| Crystal | Space group | Method | Remark | Result |
|---|---|---|---|---|
| Ba₂AgSb | Fm3̄m | r2SCAN | without LO-TO splitting | maximum zone-center phonon frequency (no LO-TO splitting) 92 cm-1 |
| Si₃C | P3m1 | GAM | - | volume 14.5 Å3/atom |